DFT results

compound  space group  system  functional  remark  result  measured
barium carbide BaC2  C2/c  -  r2SCAN  -  theoretical band gap 2.33 eV  -
L12 CrNi3  Pm-3m  under uniaxial strain of +1% in the [001] direction  LAK  -  net magnetic moment 1.08 μB/atom  -
kesterite-type Cu2ZnSnS4  -  -2.4% biaxial strain parallel to (001)  LDA+U  -  theoretical band gap 0.50 eV  -
MoAl  Pmma  on the lattice of MoPt  PBEsol  -  theoretical band gap 0.00 eV  -
Ga2AlBN4  R3m  -  PET-OMAD-S (machine-learned potential)  without LO-TO splitting  highest zone-center phonon frequency 1109 cm-1  -
hafnium zinc aluminum silicide Hf3ZnAl3Si2  P-62m  -  r2SCAN  -  phonon-limited resistivity at 300 K 74.1 μΩ cm  -
Y2ZnFe3 intermetallic  R-3m  -  r2SCAN  -  density of states within about 0.2 eV of the Fermi level 1.145 states/eV per atom; spin polarisation near the Fermi level -53.67 %; largest spin moment on one atom 2.609 μB  -
Nb2Ti3Mn intermetallic  R-3m  -  r2SCAN  -  density 6.577 g/cm³; mean distance to the nearest neighbour 2.523 Å; lattice constant a 5.480 Å; lattice constant c 11.20 Å; mean distance from the Nb site to its 16 nearest neighbours 3.075 Å  -
Mg3Cu2Zn intermetallic  Cmmm  -  r2SCAN+SOC  -  density of states within about 0.2 eV of the Fermi level 0.271 states/eV per atom  -
AgNiSn intermetallic  P42/mmc  -  PBEsol  -  density of states within about 0.2 eV of the Fermi level 0.451 states/eV per atom; shear modulus (Hill average) 38.73 GPa; Young's modulus (Hill average) 104.1 GPa; elastic constant C11 173.5 GPa; elastic constant C12 42.40 GPa; elastic constant C13 104.3 GPa  -
Cu6ZnAl intermetallic  P-6m2  -  LDA  doubtful: it includes the strain energy of another functional's geometry  formation energy -0.14 eV/atom  -
cobalt selenide CoSe  P63/mmc  -  optB88-vdW  doubtful  mean Fermi velocity 3.227 10⁵ m/s  -
Li2HgSiSSe3  Cm  -  PET-MAD-S 1.6 (machine-learned potential)  -  lowest optical phonon at the zone centre (negative if imaginary) 44.35 cm⁻¹  -
magnesium mercury sulfide MgHgS2  Pmc21  -  PBEsol+D3(BJ)  doubtful: it includes the strain energy of another functional's geometry  energy relative to the R-3m structure -46.33 meV/atom  -
PdPbF6  R-3m  -  SevenNet-l3i5 (machine-learned potential)  -  volume 14.0 Å³/atom  -
La2AgCu  P4/mmm  -  PBEsol  -  elastic Debye temperature 175.9 K  -
Ti3WC2As2  P3m1  -  r2SCAN  -  density of states within about 0.2 eV of the Fermi level 0.218 states/eV per atom  -
Zn3Se2Te  C222  -  HSE06  -  theoretical band gap 1.15 eV  -
zirconium molybdenum carbide ZrMoC  P31m  -  PBEsol  doubtful  resistivity from phonons at 300 K (in the basal plane) 98.90 μΩ cm; resistivity from phonons at 300 K (along c) 102.0 μΩ cm; electron-phonon coupling constant λ 0.376; electrons' mean free path at 300 K 3.537 nm  -
barium strontium bismuth bromide BaSrBiBr  R-3m  -  TPSSh  -  theoretical band gap 2.27 eV  -
Rb2V2Br5Cl  Amm2  -  WC  not the ground state  theoretical band gap 0.40 eV  -
Ba6HfO8  Fm-3m  at 1 GPa  PBEsol  without LO-TO splitting  highest zone-center phonon frequency 552 cm-1  -
NaTaN2  I-42d  -  PBEsol  -  long-wavelength refractive index (mean over directions) 2.384; birefringence (extraordinary less ordinary index) 0.191  -
strontium calcium antimonide SrCa2Sb2  P-3m1  -  mBEEF  -  volume 37.4 Å³/atom  -
SrMgCu2Zn2 intermetallic  P-3m1  -  HSE06  -  density of states within about 0.2 eV of the Fermi level 0.372 states/eV per atom  -
yttrium gold phosphide YAuP  P-6m2  -  HSE06  -  formation energy -1.04 eV/atom  -
Pd3Ga2 intermetallic  I4/mmm  -  r2SCAN  -  formation energy -0.59 eV/atom  -
Cs2Pb2I2Cl3Br  Amm2  shear strain of +3.6% between the [100] and [001] directions  PET-OMat-S (machine-learned potential)  -  energy relative to the unstrained cell 0.726 meV/atom; shear stress 0.163 GPa  -
Au4CuSn intermetallic  Cmmm  -  PBEsol  -  lowest optical phonon at the zone centre (negative if imaginary) 62.57 cm⁻¹; electron-phonon coupling constant λ 0.482; electrons' mean free path at 300 K 9.569 nm  -
InAlAsP  P2221  -  r2SCAN+D3(BJ)  doubtful: it includes the strain energy of another functional's geometry  formation energy -0.50 eV/atom  -
GaPO4  F-43m  -  optB86b-vdW  -  formation energy -2.13 eV/atom  GaPO4 (trigonal, P3121): formation enthalpy -1413 kJ/mol
BaZnGa2Si  I-4m2  -  optB88-vdW  -  density of states within about 0.2 eV of the Fermi level 0.304 states/eV per atom  -